Q: What does rev-vdW-DF2 give for W3MoSe6Te2 [P3m1] (+1.5% biaxial strain in the (0001) plane) (remark: doubtful)?
A: The mean electron mass is 0.59 m_e.

Q: What does revPBE give for BaAlSiH [P3m1, trigonal] ((0001) plane strained biaxially by -0.5%)?
A: The mean electron mass is 0.29 m_e.

Q: What does r²SCAN give for manganite (HMnO2) (under +0.75% shear between [100] and [010])?
A: The mean electron mass is 1.56 m_e.

Task: estimate the GGA-PBE result for Ga3AlO6 [R3] (+3% biaxial strain in the (0001) plane, other dimensions held).
Answer: mean electron mass 0.22 m_e